{"formula": "Ba2SeTe", "sg": "R-3m", "xc": "r2SCAN meta-GGA", "static dielectric constant": 12.1}
{"formula": "CoTiGe", "sg": "P-62m, #189", "xc": "PBEsol+DMFT", "largest lasting moment of a d shell in the paramagnet [μB]": 0.296, "largest instantaneous moment of a d shell [μB]": 1.614, "mass enhancement of the quasiparticles": 1.419}
{"formula": "K3H2Br", "sg": "P-3m1, #164", "xc": "HSE06+BSE", "binding energy of the lowest direct exciton [eV]": 1.153, "energy of the lowest bright exciton [eV]": 3.682, "refractive index at 589 nm with excitons": 1.926}
{"formula": "CaF2", "sg": "Pnnm", "xc": "sX-LDA", "computed band gap [eV]": 8.93, "measured": "CaF2 (Fm-3m): band gap = 12.0 eV (298 K)"}
{"formula": "Pt2Nb5Ta3", "sg": "Amm2, #38", "case": "shear strain of +1.2% between the [010] and [100] directions", "xc": "HSE06 hybrid DFT", "density of states within about 0.2 eV of the Fermi level [states/eV per atom]": 0.850, "energy relative to the unstrained cell [meV/atom]": 0.518, "shear stress [GPa]": 0.643}
{"formula": "PbBi2HfO6", "sg": "R3", "xc": "HSE06 hybrid DFT", "computed band gap [eV]": 3.37}
{"formula": "SnGeSiO6", "sg": "P312, #149", "case": "biaxially strained by -4.5% in the (0001) plane", "xc": "DD-r²SCANH", "computed band gap [eV]": 6.51}
{"formula": "InKSTe", "sg": "Cc, #9", "xc": "r2SCAN meta-GGA", "hole mass (harmonic mean over directions) [m_e]": 0.716}